First-principles data

At the r2SCAN with HSE06 band edges level, K on Ba's site in BaTiO3 [C2221] (site 8c at 0.01 0.33 0.1, in the growth that favours it most) shows a formation energy in the +1 charge state with the Fermi level at the valence band maximum of 0.36 eV and a formation energy in the -1 charge state with the Fermi level at the valence band maximum of 1.87 eV.